Simulation summary

1. Al7BN8 (Cm), Ni on B's site, an ordered alloy: HSE06 distance from the Ni atom to its nearest neighbour, N (charge 0) 1.94 Å, displacement of the Ni atom from the lattice site (charge 0) 0.07 Å, distance from the Ni atom to its nearest neighbour, N (charge -1) 2.03 Å, displacement of the Ni atom from the lattice site (charge -1) 0.12 Å, distance from the Ni atom to its nearest neighbour, N (charge -2) 2.06 Å, displacement of the Ni atom from the lattice site (charge -2) 0.27 Å